* tetragonal (P42/nmc) HfO2 with Y on 3.12% of the cation sites and P on 3.12% of the cation sites, stress-free, one quasi-random Hf30YPO64 cell: r2SCAN+rVV10 (remark: the tetragonal cell is distorted, and is tetragonal only on average; the cell is held, and may deform if free) average dynamical charge of Y, Born (transverse) 3.96 e, average dynamical charge of Hf, Born (transverse) 5.24 e, average dynamical charge of P, Born (transverse) 4.07 e, average dynamical charge of O, Born (transverse) -2.58 e